Relaxed structures from a DFT study of these cases:
- Cu on Ga's site with added H near the interface of amorphous SiO2 on amorphous InGaZnO4
- Cu on Ga's site near the interface of amorphous SiO2 on amorphous InGaZnO4

They can include metastable forms and reference structures, such as a clean host or a free molecule. Learned potentials proposed many of the starting structures, and made any amorphous part.

A periodic cell (CuGa19HIn20O150Si35Zn20, charge +4, net moment 1 μB), relaxed in r2SCAN:
246
Lattice="11 0 0 0 11 0 0 0 26.3236" pbc="T T T"
Si 9.309 10.091 0.081
O 7.625 9.978 0.163
O 4.712 10.247 0.171
O 6.742 1.893 0.424
O 9.748 0.555 0.529
O 1.554 7.452 0.524
Zn 8.829 2.162 0.639
O 4.668 3.75 0.594
Zn 0.461 5.779 0.58
Ga 6.274 0.155 0.72
O 2.155 2.5 0.732
O 2.036 10.383 0.822
In 5.427 5.796 0.916
O 9.547 5.998 0.976
O 10.009 9.042 1.137
O 6.654 7.477 1.161
Zn 3.03 3.873 1.944
In 8.646 7.573 1.881
Ga 0.934 8.75 1.853
In 1.864 1.001 2.179
O 9.075 3.208 2.231
O 1.069 4.737 2.211
O 6.051 10.829 2.501
Zn 4.589 9.411 2.603
O 4.308 5.429 2.68
O 2.701 8.463 2.83
Ga 10.72 3.625 2.906
O 10.955 7.495 3.071
O 6.018 2.879 3.202
O 0.702 10.252 3.163
O 3.48 10.944 3.316
O 0.49 2.04 3.408
O 3.154 2.554 3.435
Zn 7.852 2.502 3.502
Zn 3.681 7.013 3.72
O 8.19 8.591 3.658
Ga 5.554 4.551 3.786
Zn 7.399 10.317 3.833
O 7.023 5.662 3.916
Zn 0.82 5.937 3.865
In 5.001 1.238 3.969
Ga 2.238 9.832 4.134
O 5.138 8.281 4.219
O 8.547 0.853 4.265
O 10.368 4.541 4.542
In 10.627 0.612 4.681
Zn 6.85 7.462 4.799
In 9.985 8.203 4.779
O 2.418 6.165 4.957
Ga 2.502 2.21 5.129
O 6.179 10.951 5.277
O 1.717 0.559 5.432
In 8.412 4.984 5.365
O 4.773 4.622 5.462
O 7.289 3.203 5.646
O 2.653 9.025 5.709
O 10.556 9.859 5.823
O 4.206 1.885 5.9
O 8.601 7.003 5.852
Zn 5.039 9.378 5.91
O 0.212 7.041 6.131
O 1.813 3.551 6.265
Ga 3.129 4.944 6.257
In 7.856 1.233 6.372
O 10.061 1.834 6.382
Zn 10.806 3.653 6.367
Ga 1.941 7.508 6.47
Ga 5.636 3.526 6.723
O 6.194 7.993 6.876
In 1.97 10.464 7.24
O 9.382 4.824 7.339
O 3.182 6.435 7.413
Ga 10.011 6.649 7.51
Ga 4.462 0.973 7.607
O 6.072 1.864 7.631
Zn 9.945 9.851 7.64
O 4.267 10.143 7.56
O 8.069 10.53 7.594
O 3.904 3.881 7.847
O 6.415 4.939 7.806
Zn 5.24 6.628 7.93
Ga 7.486 8.788 7.916
O 2.694 1.208 8.233
O 1.607 8.638 8.216
O 9.209 8.132 8.303
Zn 10.238 1.719 8.398
Ga 2.31 2.999 8.39
O 8.4 2.309 8.504
O 0.183 0.02 8.566
O 0.492 3.247 8.727
Ga 7.885 4.135 8.683
O 0.43 6.134 8.744
Ga 6.792 1.497 9.405
In 2.328 6.928 9.407
O 4.419 7.591 9.503
O 5.034 0.699 9.711
Zn 4.772 4.057 9.707
Ga 10.772 4.693 9.666
O 6.861 8.96 9.685
In 4.763 9.603 9.72
O 6.546 3.317 10.025
O 8.946 4.94 9.984
Zn 1.007 9.567 9.986
O 3.079 3.03 10.184
H 6.715 7.429 10.304
O 3.596 5.521 10.572
O 6.545 6.535 10.73
O 2.852 10.102 10.718
O 10.396 10.399 10.743
O 7.663 0.701 10.849
In 3.132 1.115 10.886
In 8.387 9.662 10.953
O 1.465 7.978 11.1
O 0.584 4.992 11.313
O 9.813 2.554 11.365
Ga 4.779 6.733 11.398
Zn 2.403 4.246 11.515
Cu 8.203 5.947 11.453
O 9.111 7.527 11.617
Ga 10.632 0.965 11.789
In 7.793 2.635 11.808
O 1.317 1.642 11.928
O 4.762 8.514 12.062
In 0.274 6.9 12.413
O 5.745 2.551 12.532
Zn 10.624 3.855 12.605
O 7.655 4.586 12.573
In 2.746 8.976 12.768
O 7.606 9.462 12.891
O 3.619 1.046 12.992
O 4.607 5.707 13.082
O 9.924 10.976 13.232
O 2.479 4.153 13.44
O 2.253 6.862 13.406
Si 5.082 1.421 13.538
O 10.221 5.53 13.608
Zn 8.59 7.933 13.632
Ga 5.767 9.131 13.577
O 5.946 0.085 13.697
O 10.502 8.382 13.729
O 1.396 10.248 13.72
Zn 7.931 0.158 13.863
In 6.043 4.311 13.893
Si 3.147 5.592 13.915
In 1.898 1.987 13.958
O 8.239 2.057 13.983
O 10.858 2.648 14.103
Si 10.87 9.914 14.101
O 6.668 7.688 14.393
O 4.085 9.185 14.537
O 5.079 2.559 14.717
Si 9.467 2.557 14.958
Si 9.793 5.465 15.183
O 8.698 6.672 15.41
O 9.075 4.047 15.453
O 3.491 5.589 15.483
O 6.43 5.259 15.583
O 10.345 10.122 15.621
Si 7.042 6.716 15.662
O 2.343 1.977 15.884
O 0.084 5.634 16.107
Si 4.051 9.64 16.125
O 9.708 1.593 16.217
O 5.371 10.563 16.28
O 7.89 10.781 16.396
O 2.735 10.465 16.541
Si 9.493 0.046 16.641
O 4.446 3.671 17.023
Si 3.627 5.055 17.022
Si 2.504 0.979 17.131
O 6.671 7.391 17.063
O 4.234 8.396 17.113
Si 6.513 0.145 17.248
O 6.305 1.744 17.39
O 2.121 4.879 17.6
Si 0.614 5.472 17.63
Si 5.277 7.448 17.91
O 3.789 1.383 18.047
Si 4.973 2.488 17.981
O 4.498 6.04 17.97
O 1.202 1.028 18.073
O 9.918 10.771 18.153
O 0.621 6.964 18.255
O 10.606 4.525 18.476
O 6.503 10.469 18.711
Si 10.923 0.739 19.005
O 10.052 2.071 19.29
O 5.752 8.029 19.348
O 5.36 3.089 19.43
O 2.63 8.056 19.614
Si 1.164 7.365 19.715
Si 10.341 3.578 19.767
Si 5.877 9.565 19.902
O 4.349 9.939 20.303
O 0.378 0.045 20.373
O 3.122 4.038 20.403
O 0.174 8.414 20.446
O 1.303 6.02 20.594
O 0.656 3.499 20.693
Si 4.696 3.863 20.673
O 9.121 4.137 20.708
O 5.28 5.363 20.877
Si 3.342 8.807 20.869
Si 1.773 4.567 21.093
Si 0.63 9.738 21.276
O 6.72 9.745 21.263
O 2.185 9.565 21.704
O 4.072 7.665 21.777
O 4.926 3.025 22.037
Si 5.034 6.406 22.087
Si 8.813 3.968 22.283
O 6.502 6.961 22.443
O 7.513 3.062 22.546
O 10.803 9.884 22.638
O 1.948 4.675 22.695
O 6.05 0.838 22.834
Si 6.726 10.373 22.773
O 8.928 8.052 22.862
Si 6.083 2.433 22.985
O 10.132 3.377 23.019
O 8.568 5.405 23.087
O 8.302 10.616 23.108
Si 7.879 6.897 23.23
O 4.4 5.562 23.355
Si 9.444 9.514 23.373
Si 2.955 5.021 23.892
O 6.051 9.402 23.864
O 5.768 2.851 24.529
Si 10.604 3.385 24.56
O 0.771 2.311 24.81
O 3.005 3.658 24.797
O 2.362 6.28 24.755
O 7.6 6.956 24.847
O 9.742 9.52 24.964
O 2.832 9.046 25.092
O 3.009 0.88 25.177
O 10.908 4.896 25.161
Si 2.276 2.339 25.43
O 9.205 3.15 25.4
In 8.703 5.272 25.578
In 6.177 8.435 25.628
Si 2.757 7.529 25.707
Si 3.128 10.425 25.924
Si 5.957 3.202 26.087
O 4.315 7.258 26.193
O 6.902 4.535 26.305

A periodic cell (CuGa19HIn20O150Si35Zn20, charge +4, net moment 1 μB), relaxed in r2SCAN:
246
Lattice="11 0 0 0 11 0 0 0 26.3236" pbc="T T T"
Si 9.314 10.097 0.086
O 7.63 9.983 0.169
O 4.715 10.254 0.185
O 6.746 1.9 0.434
O 9.75 0.561 0.54
O 1.56 7.457 0.533
Zn 8.836 2.171 0.648
O 4.67 3.756 0.603
Zn 0.465 5.785 0.59
Ga 6.281 0.161 0.728
O 2.158 2.507 0.741
O 2.039 10.388 0.831
In 5.431 5.802 0.927
O 9.551 6.006 0.986
O 10.015 9.047 1.141
O 6.655 7.485 1.172
In 8.649 7.581 1.888
Ga 0.942 8.757 1.86
Zn 3.039 3.878 1.955
In 1.872 1.008 2.189
O 9.088 3.219 2.239
O 1.079 4.747 2.221
O 6.061 10.839 2.511
Zn 4.599 9.42 2.61
O 4.323 5.435 2.697
O 2.713 8.469 2.837
Ga 10.732 3.635 2.919
O 10.969 7.502 3.079
O 6.03 2.889 3.218
O 0.71 10.257 3.173
O 3.489 10.952 3.324
O 0.499 2.048 3.418
O 3.162 2.562 3.445
Zn 7.864 2.516 3.509
Zn 3.694 7.022 3.73
O 8.201 8.602 3.664
Ga 5.573 4.562 3.803
Zn 7.412 10.33 3.841
O 7.043 5.672 3.929
Zn 0.835 5.946 3.876
In 5.01 1.247 3.981
Ga 2.248 9.838 4.14
O 5.151 8.291 4.228
O 8.557 0.87 4.276
O 10.385 4.548 4.559
In 10.636 0.623 4.691
Zn 6.863 7.473 4.809
In 9.996 8.212 4.785
O 2.434 6.171 4.968
Ga 2.51 2.215 5.139
O 6.194 10.961 5.286
O 1.72 0.566 5.443
In 8.433 5 5.385
O 4.8 4.635 5.483
O 7.308 3.225 5.665
O 2.663 9.033 5.716
O 10.547 9.872 5.829
O 4.208 1.88 5.905
O 8.613 7.018 5.862
Zn 5.052 9.389 5.916
O 0.226 7.053 6.14
O 1.832 3.561 6.278
Ga 3.15 4.952 6.268
In 7.866 1.248 6.381
O 10.071 1.848 6.395
Zn 10.824 3.668 6.392
Ga 1.956 7.515 6.479
Ga 5.672 3.558 6.755
O 6.208 8.007 6.883
In 1.989 10.474 7.25
O 9.399 4.846 7.366
O 3.201 6.446 7.421
Ga 10.032 6.668 7.528
Ga 4.477 0.985 7.612
O 6.087 1.88 7.635
Zn 9.951 9.874 7.648
O 4.279 10.153 7.564
O 8.07 10.551 7.618
O 3.927 3.891 7.859
O 6.441 4.962 7.851
Zn 5.258 6.646 7.946
Ga 7.497 8.799 7.927
O 2.709 1.219 8.246
O 1.621 8.647 8.222
O 9.224 8.153 8.311
Zn 10.25 1.734 8.412
Ga 2.33 3.011 8.396
O 8.417 2.33 8.522
O 0.198 0.036 8.568
O 0.511 3.26 8.728
Ga 7.916 4.16 8.738
O 0.455 6.15 8.755
Ga 6.808 1.502 9.404
In 2.351 6.939 9.415
O 4.438 7.596 9.519
O 5.047 0.706 9.708
Zn 4.79 4.067 9.724
Ga 10.794 4.707 9.673
O 6.867 8.959 9.694
In 4.77 9.611 9.726
O 6.56 3.319 10.04
O 8.993 4.941 10.044
Zn 1.008 9.566 9.986
O 3.095 3.039 10.194
H 6.733 7.447 10.408
O 3.612 5.528 10.586
O 2.851 10.108 10.705
O 7.665 0.696 10.85
O 10.398 10.382 10.753
In 3.132 1.117 10.875
O 6.555 6.583 10.881
In 8.392 9.661 10.953
O 1.482 7.983 11.109
O 0.612 4.986 11.321
O 9.81 2.54 11.379
Ga 4.769 6.748 11.433
Zn 2.429 4.251 11.532
Cu 8.212 5.939 11.576
O 9.139 7.492 11.59
Ga 10.63 0.95 11.79
In 7.79 2.616 11.819
O 1.314 1.635 11.926
O 4.736 8.534 12.08
In 0.268 6.891 12.393
O 5.739 2.531 12.545
Zn 10.649 3.84 12.597
O 7.59 4.569 12.558
In 2.731 8.984 12.781
O 7.597 9.459 12.883
O 3.611 1.017 12.986
O 4.574 5.716 13.109
O 9.913 10.983 13.246
O 2.222 6.864 13.43
Si 5.065 1.406 13.548
O 2.465 4.15 13.459
O 10.192 5.52 13.591
Zn 8.572 7.924 13.615
Ga 5.757 9.134 13.586
O 5.941 0.08 13.721
O 10.481 8.383 13.696
O 1.379 10.249 13.737
Zn 7.924 0.155 13.861
In 5.977 4.287 13.898
Si 3.116 5.597 13.939
In 1.894 1.967 13.956
O 8.233 2.059 13.985
O 10.862 2.646 14.109
Si 10.85 9.908 14.102
O 6.659 7.685 14.394
O 4.074 9.184 14.553
O 5.02 2.54 14.729
Si 9.467 2.551 14.957
Si 9.784 5.457 15.176
O 8.688 6.663 15.404
O 9.076 4.037 15.458
O 3.472 5.592 15.505
O 6.429 5.243 15.567
O 10.321 10.09 15.625
Si 7.033 6.703 15.655
O 2.36 1.966 15.881
O 0.077 5.632 16.099
Si 4.044 9.635 16.141
O 9.71 1.575 16.206
O 5.36 10.562 16.299
O 7.879 10.778 16.408
Si 9.484 0.032 16.642
O 2.727 10.457 16.563
O 4.436 3.674 17.039
Si 3.612 5.054 17.042
Si 2.504 0.975 17.14
O 6.661 7.367 17.062
O 4.231 8.388 17.124
Si 6.505 0.147 17.261
O 6.298 1.746 17.398
O 2.104 4.874 17.613
Si 0.597 5.471 17.628
Si 5.273 7.44 17.919
Si 4.968 2.489 17.992
O 4.485 6.037 17.99
O 1.193 1.044 18.067
O 3.783 1.384 18.059
O 9.919 10.768 18.154
O 0.606 6.963 18.254
O 10.589 4.524 18.474
O 6.5 10.473 18.725
Si 10.919 0.742 19.004
O 10.044 2.07 19.295
O 5.356 3.087 19.442
O 5.758 8.028 19.35
O 2.618 8.05 19.614
Si 1.151 7.364 19.714
Si 10.336 3.579 19.77
Si 5.872 9.564 19.909
O 4.34 9.931 20.299
O 0.387 0.046 20.366
O 3.123 4.054 20.414
O 0.163 8.418 20.442
O 1.285 6.022 20.597
O 0.657 3.5 20.688
Si 4.696 3.866 20.684
O 9.12 4.138 20.715
O 5.292 5.362 20.887
Si 3.334 8.8 20.868
Si 1.767 4.573 21.098
Si 0.625 9.74 21.274
O 6.707 9.746 21.274
O 2.178 9.557 21.706
O 4.069 7.66 21.773
O 4.923 3.027 22.048
Si 5.035 6.407 22.093
Si 8.812 3.97 22.291
O 6.499 6.968 22.456
O 7.513 3.063 22.553
O 10.794 9.893 22.632
O 1.94 4.681 22.701
O 6.045 0.841 22.847
Si 6.718 10.375 22.783
O 8.928 8.056 22.872
Si 6.082 2.436 22.995
O 10.133 3.383 23.027
O 8.565 5.408 23.093
O 8.295 10.618 23.115
Si 7.878 6.901 23.24
O 4.396 5.563 23.358
Si 9.441 9.52 23.378
Si 2.951 5.026 23.897
O 6.043 9.407 23.876
O 5.77 2.859 24.54
Si 10.604 3.391 24.568
O 0.77 2.316 24.82
O 3.003 3.664 24.803
O 2.363 6.287 24.759
O 7.603 6.959 24.857
O 9.747 9.532 24.967
O 2.837 9.052 25.102
O 3.011 0.886 25.188
O 10.909 4.901 25.171
Si 2.276 2.345 25.44
O 9.204 3.155 25.406
In 8.707 5.276 25.589
In 6.179 8.439 25.638
Si 2.761 7.533 25.714
Si 3.132 10.431 25.934
Si 5.96 3.209 26.097
O 4.319 7.26 26.199
O 6.905 4.541 26.317

A periodic cell (CuGa19HIn20O150Si35Zn20, charge +1, net moment 2 μB), relaxed in r2SCAN:
246
Lattice="11 0 0 0 11 0 0 0 26.3236" pbc="T T T"
O 6.897 4.559 0.018
Si 9.337 10.102 0.106
O 4.748 10.304 0.129
O 7.643 9.981 0.187
O 9.777 0.575 0.443
O 6.734 1.913 0.42
O 1.579 7.496 0.527
Zn 8.865 2.175 0.611
O 4.654 3.779 0.584
Zn 0.486 5.807 0.558
Ga 6.304 0.175 0.734
O 2.181 2.521 0.734
O 2.091 10.426 0.84
In 5.428 5.819 0.94
O 9.584 6.063 0.98
O 6.652 7.501 1.179
O 10.034 9.072 1.183
In 8.659 7.597 1.886
Ga 0.962 8.768 1.882
Zn 3.049 3.896 1.975
O 9.104 3.311 2.15
In 1.955 1.036 2.209
O 1.133 4.779 2.178
O 6.115 10.821 2.509
O 4.352 5.442 2.712
Zn 4.687 9.399 2.677
Ga 10.753 3.663 2.834
O 2.782 8.482 2.826
O 0.027 7.527 3.093
O 6.043 2.897 3.176
O 0.77 10.256 3.195
O 0.493 2.056 3.296
O 3.576 10.96 3.333
O 3.191 2.556 3.449
Zn 7.909 2.586 3.436
O 8.205 8.574 3.657
Ga 5.615 4.562 3.809
Zn 3.725 7.03 3.766
Zn 7.531 10.35 3.814
O 7.079 5.677 3.93
Zn 0.893 5.963 3.862
In 5.111 1.236 4.014
Ga 2.325 9.854 4.135
O 8.611 0.934 4.172
O 5.195 8.268 4.273
O 10.444 4.599 4.468
In 10.694 0.661 4.63
In 10.023 8.254 4.772
Zn 6.917 7.46 4.854
O 2.468 6.185 4.979
Ga 2.617 2.218 5.182
O 6.323 10.941 5.289
O 1.768 0.583 5.423
In 8.497 4.982 5.371
O 4.84 4.62 5.485
O 7.377 3.216 5.574
O 2.683 9.068 5.713
O 10.109 10.015 5.771
O 4.31 1.87 5.921
O 8.687 6.994 5.858
Zn 5.162 9.39 5.939
O 0.279 7.188 6.137
O 1.925 3.593 6.241
In 8.013 1.244 6.294
O 10.181 1.932 6.27
Zn 10.951 3.729 6.268
Ga 3.208 4.98 6.298
Ga 2.02 7.563 6.528
Ga 5.741 3.541 6.736
O 6.297 8.008 6.938
O 9.57 4.829 7.278
In 2.155 10.544 7.279
O 3.243 6.458 7.431
Ga 10.05 6.706 7.465
O 4.349 10.144 7.547
O 6.249 1.89 7.554
Ga 4.665 0.96 7.688
Zn 10.017 9.959 7.7
O 6.603 4.917 7.768
O 4.065 3.952 7.935
O 7.99 10.704 7.876
Zn 5.364 6.602 8.025
Ga 7.529 8.854 8.015
O 1.73 8.676 8.217
O 2.921 1.287 8.298
Zn 10.548 1.758 8.267
O 9.273 8.225 8.268
O 0.42 0.043 8.395
O 8.668 2.255 8.42
Ga 2.543 3.05 8.589
Ga 8.003 4.006 8.68
O 0.708 3.303 8.832
O 0.426 6.239 8.755
Ga 7.156 1.25 9.207
In 2.309 7.041 9.441
O 4.467 7.544 9.522
O 5.34 0.567 9.604
Ga 10.802 4.76 9.61
Zn 5.083 4.09 9.832
O 6.964 8.828 9.787
In 4.879 9.526 9.786
O 6.782 3.079 9.931
O 8.972 4.973 9.914
Zn 1.081 9.766 9.993
O 3.362 3.082 10.343
O 3.224 5.685 10.727
O 6.119 5.657 10.71
Cu 7.89 6.349 10.712
O 3.009 10.194 10.749
O 10.425 10.428 10.775
O 7.84 0.568 10.856
In 8.589 9.475 10.974
In 3.495 1.169 11.081
O 1.424 8.125 11.145
O 0.468 4.941 11.343
Ga 4.692 6.629 11.379
O 9.635 2.452 11.471
O 9.153 7.412 11.525
Zn 2.302 4.196 11.553
Ga 10.644 0.929 11.852
O 1.345 1.668 11.924
In 7.55 2.518 11.873
H 6.732 4.891 12.024
O 4.751 8.401 12.086
O 5.503 1.972 12.162
In 0.2 6.893 12.347
Zn 10.414 3.864 12.574
O 7.213 4.416 12.757
In 2.719 8.973 12.775
O 7.591 9.358 12.83
O 3.516 0.822 13.236
O 4.491 5.637 13.174
O 9.904 10.984 13.352
O 2.363 4.129 13.504
O 2.121 6.849 13.454
Zn 8.525 7.737 13.503
Si 5.051 1.277 13.572
O 10.077 5.519 13.619
Ga 5.765 9.033 13.572
O 10.381 8.329 13.709
Zn 7.915 0.059 13.789
O 1.323 10.139 13.778
O 5.939 10.934 13.799
Si 3.018 5.584 13.943
In 1.843 1.984 13.983
O 8.129 1.986 14.007
O 10.755 2.644 14.052
Si 10.793 9.834 14.143
In 5.74 4.208 14.245
O 6.688 7.574 14.365
O 4.072 9.082 14.571
O 5.097 2.374 14.732
Si 9.387 2.487 14.934
Si 9.724 5.399 15.207
O 9.014 3.972 15.479
O 3.388 5.592 15.524
O 8.672 6.606 15.556
Si 7.026 6.71 15.721
O 10.288 9.986 15.69
O 6.375 5.276 15.782
O 2.057 2.022 15.959
O 0.056 5.546 16.098
Si 3.996 9.634 16.118
O 9.69 1.508 16.177
O 5.317 10.532 16.343
O 2.689 10.507 16.465
O 7.842 10.741 16.466
Si 9.45 10.977 16.65
O 4.389 3.7 17.028
O 6.587 7.523 17.038
Si 2.415 0.987 17.117
Si 3.574 5.082 17.058
O 4.109 8.428 17.177
Si 6.465 0.142 17.271
O 6.263 1.745 17.399
Si 0.561 5.451 17.628
O 2.085 4.902 17.68
Si 4.918 2.49 17.949
Si 5.209 7.499 17.911
O 3.726 1.4 17.998
O 4.466 6.07 17.987
O 1.204 0.915 18.18
O 0.535 6.952 18.246
O 9.871 10.742 18.178
O 10.561 4.505 18.483
O 6.447 10.511 18.762
Si 10.874 0.691 19.04
O 10.03 2.047 19.296
O 5.302 3.071 19.415
O 5.704 8.053 19.359
O 2.562 8.052 19.6
Si 1.101 7.351 19.699
Si 10.321 3.553 19.771
Si 5.828 9.585 19.929
O 4.291 9.935 20.324
O 0.259 0.015 20.443
O 3.108 4.041 20.452
O 0.115 8.386 20.454
O 1.258 6.004 20.57
O 0.649 3.481 20.681
Si 4.687 3.846 20.678
O 9.106 4.112 20.709
O 5.284 5.344 20.869
Si 3.29 8.786 20.858
Si 1.742 4.568 21.103
Si 0.569 9.698 21.308
O 6.673 9.761 21.286
O 4.026 7.631 21.742
O 2.134 9.532 21.702
O 4.947 3 22.03
Si 5.008 6.39 22.073
Si 8.814 3.956 22.293
O 6.462 6.958 22.45
O 7.531 3.02 22.542
O 1.895 4.717 22.701
O 10.788 9.809 22.695
Si 6.715 10.361 22.808
O 6.046 0.831 22.902
O 8.881 8.028 22.868
Si 6.095 2.43 23.009
O 10.158 3.415 23.009
O 8.525 5.396 23.049
O 8.297 10.592 23.125
Si 7.838 6.87 23.245
O 4.364 5.542 23.325
Si 9.412 9.47 23.419
Si 2.914 5.05 23.895
O 6.041 9.373 23.874
O 5.773 2.904 24.532
Si 10.576 3.428 24.579
O 2.372 6.339 24.738
O 0.742 2.338 24.833
O 2.973 3.686 24.787
O 7.571 6.918 24.858
O 9.709 9.433 25.001
O 2.853 9.088 25.095
O 2.997 0.913 25.157
O 10.919 4.918 25.175
O 9.137 3.169 25.326
Si 2.252 2.365 25.438
In 8.724 5.264 25.641
Si 2.775 7.571 25.712
In 6.197 8.455 25.657
Si 3.157 10.469 25.927
Si 5.957 3.229 26.104
O 4.328 7.278 26.19

A periodic cell (CuGa19HIn20O150Si35Zn20, charge +1, net moment 2 μB), relaxed in r2SCAN:
246
Lattice="11 0 0 0 11 0 0 0 26.3236" pbc="T T T"
O 6.897 4.538 0.024
Si 9.341 10.081 0.118
O 4.75 10.279 0.134
O 7.645 9.959 0.181
O 6.736 1.887 0.415
O 9.775 0.55 0.48
O 1.575 7.464 0.53
Zn 8.855 2.152 0.628
O 4.657 3.748 0.595
Zn 0.47 5.781 0.6
Ga 6.309 0.15 0.739
O 2.176 2.494 0.75
O 2.088 10.403 0.831
In 5.427 5.799 0.933
O 9.563 6.021 1.013
O 6.65 7.485 1.183
O 10.027 9.036 1.188
In 8.65 7.577 1.905
Ga 0.966 8.735 1.89
Zn 3.046 3.869 1.981
In 1.931 0.999 2.214
O 9.099 3.219 2.217
O 1.112 4.731 2.21
O 6.119 10.793 2.513
O 4.358 5.408 2.7
Zn 4.676 9.379 2.666
O 2.773 8.455 2.828
Ga 10.744 3.608 2.882
O 0.035 7.478 3.091
O 6.074 2.846 3.188
O 0.783 10.243 3.17
O 3.563 10.937 3.318
O 0.521 2.026 3.381
O 3.212 2.546 3.466
Zn 7.925 2.464 3.511
Zn 3.736 7.002 3.745
O 8.223 8.534 3.708
Ga 5.616 4.514 3.791
O 7.075 5.637 3.945
Zn 0.881 5.911 3.897
Zn 7.465 10.283 3.872
In 5.086 1.211 4.011
Ga 2.318 9.828 4.143
O 5.2 8.24 4.245
O 8.626 0.806 4.268
O 10.422 4.535 4.518
In 10.71 0.591 4.684
In 10.043 8.166 4.791
Zn 6.896 7.414 4.873
O 2.492 6.146 4.959
Ga 2.619 2.216 5.186
O 6.229 10.908 5.296
O 1.823 0.566 5.424
In 8.455 4.927 5.387
O 4.835 4.574 5.46
O 7.362 3.129 5.608
O 2.749 9.023 5.706
O 10.638 9.82 5.794
O 8.697 6.943 5.897
Zn 5.095 9.345 5.946
O 4.324 1.894 5.953
O 0.301 6.997 6.116
O 10.17 1.844 6.336
O 1.926 3.564 6.298
Zn 10.928 3.635 6.302
Ga 3.225 4.967 6.285
In 7.979 1.194 6.383
Ga 2.014 7.526 6.5
Ga 5.697 3.474 6.733
O 6.272 7.943 6.896
O 9.512 4.732 7.301
In 2.092 10.489 7.258
O 3.253 6.437 7.425
Ga 10.076 6.588 7.471
O 8.226 10.448 7.513
O 6.215 1.816 7.647
O 4.322 10.134 7.595
Ga 4.593 0.954 7.697
O 6.607 4.902 7.669
Zn 10.102 9.798 7.659
O 4.061 3.934 7.922
Ga 7.575 8.757 7.915
Zn 5.381 6.574 8.046
O 1.673 8.597 8.165
O 2.842 1.263 8.29
Zn 10.452 1.654 8.338
O 9.293 8.062 8.341
O 0.408 10.974 8.445
O 8.567 2.188 8.498
Ga 2.484 3.049 8.494
Ga 8.004 4.02 8.595
O 0.646 3.224 8.816
O 0.434 6.126 8.773
In 2.32 6.989 9.411
Ga 6.926 1.435 9.453
O 4.458 7.583 9.511
O 6.922 9.056 9.629
O 5.155 0.67 9.722
Ga 10.82 4.653 9.68
In 4.842 9.575 9.757
O 6.717 3.266 9.932
Zn 4.961 4.183 9.871
O 8.976 4.957 9.886
Zn 1.009 9.707 9.99
H 9.509 7.369 10.174
O 3.267 3.087 10.282
O 3.379 5.637 10.648
O 6.165 5.856 10.57
O 2.921 10.133 10.738
O 10.363 10.417 10.782
In 3.233 1.146 10.928
In 8.44 9.657 10.896
O 7.745 0.717 10.991
O 9.244 7.385 11.119
O 1.426 8.067 11.102
Cu 7.925 5.905 11.181
O 0.556 5.005 11.348
O 9.807 2.635 11.382
Ga 4.737 6.707 11.388
Zn 2.379 4.245 11.552
Ga 10.606 0.998 11.733
In 7.773 2.794 11.793
O 1.324 1.649 11.906
O 4.783 8.48 12.07
O 5.741 2.538 12.359
In 0.239 6.92 12.368
Zn 10.604 3.906 12.648
O 7.576 4.769 12.609
In 2.726 8.995 12.732
O 7.61 9.345 12.797
O 3.634 1.096 13.026
O 4.529 5.733 13.139
O 9.922 0.128 13.296
Zn 7.909 0.276 13.392
O 2.172 6.91 13.445
Si 5.134 1.525 13.518
O 2.411 4.193 13.49
O 5.971 0.116 13.579
O 10.167 5.601 13.633
O 10.371 8.463 13.556
Ga 5.762 9.194 13.553
O 1.353 10.222 13.737
O 8.213 2.148 13.918
In 5.896 4.215 13.903
Si 3.074 5.641 13.948
In 1.911 2.012 13.955
Zn 8.545 8.136 14.001
O 10.858 2.708 14.128
Si 10.806 9.96 14.052
O 4.065 9.253 14.505
O 6.647 7.891 14.62
O 5.104 2.495 14.784
Si 9.442 2.557 14.922
Si 9.739 5.468 15.194
O 9.054 4.04 15.479
O 6.346 5.308 15.514
O 3.377 5.661 15.534
O 8.641 6.672 15.493
O 10.226 10.013 15.582
Si 6.971 6.727 15.731
O 2.138 2.004 15.923
O 9.662 1.538 16.149
O 0.025 5.659 16.131
Si 4.052 9.704 16.088
O 5.356 10.639 16.258
O 2.728 10.505 16.533
Si 9.453 0.005 16.617
O 7.859 10.73 16.554
Si 2.48 1.018 17.124
O 4.412 3.765 17.066
Si 3.547 5.106 17.055
O 4.266 8.453 17.072
O 6.644 7.279 17.201
Si 6.471 0.195 17.274
O 6.32 1.801 17.409
O 2.049 4.873 17.643
Si 0.548 5.474 17.646
Si 4.969 2.545 17.946
Si 5.213 7.482 17.948
O 3.796 1.432 17.99
O 4.351 6.125 18.032
O 9.993 10.747 18.103
O 1.271 1.016 18.191
O 0.562 6.966 18.283
O 10.541 4.524 18.49
O 6.358 10.545 18.754
Si 10.934 0.712 19.011
O 10.048 2.042 19.282
O 5.35 3.103 19.424
O 5.656 8.09 19.387
O 2.571 8.092 19.632
Si 1.125 7.361 19.735
Si 10.319 3.551 19.768
Si 5.793 9.623 19.947
O 0.308 0.005 20.403
O 3.115 4.012 20.436
O 4.272 9.974 20.396
O 0.119 8.376 20.492
O 1.306 6.009 20.591
O 0.647 3.491 20.677
Si 4.696 3.856 20.678
O 9.103 4.09 20.717
O 5.259 5.368 20.876
Si 3.285 8.806 20.912
Si 1.761 4.554 21.102
Si 0.565 9.71 21.315
O 6.676 9.786 21.283
O 4.022 7.644 21.787
O 2.116 9.53 21.759
O 4.957 3.016 22.034
Si 5.004 6.398 22.096
Si 8.818 3.946 22.303
O 6.467 6.956 22.459
O 7.537 3.01 22.561
O 1.92 4.679 22.701
O 10.747 9.866 22.675
Si 6.693 10.36 22.818
O 6.024 0.831 22.908
O 8.883 8.034 22.88
Si 6.091 2.429 23.015
O 10.16 3.408 23.028
O 8.533 5.393 23.049
O 8.266 10.591 23.167
O 4.375 5.536 23.347
Si 7.845 6.867 23.25
Si 9.401 9.482 23.429
Si 2.922 5.031 23.904
O 6.01 9.362 23.87
O 5.768 2.898 24.538
Si 10.578 3.416 24.598
O 2.365 6.323 24.731
O 0.744 2.325 24.848
O 2.974 3.674 24.809
O 7.577 6.909 24.863
O 9.731 9.438 25.005
O 2.852 9.066 25.096
O 3.003 0.898 25.163
O 10.917 4.906 25.196
O 9.142 3.152 25.35
Si 2.255 2.348 25.452
In 8.723 5.253 25.648
Si 2.768 7.549 25.712
In 6.19 8.443 25.655
Si 3.158 10.449 25.927
Si 5.958 3.206 26.11
O 4.323 7.256 26.19
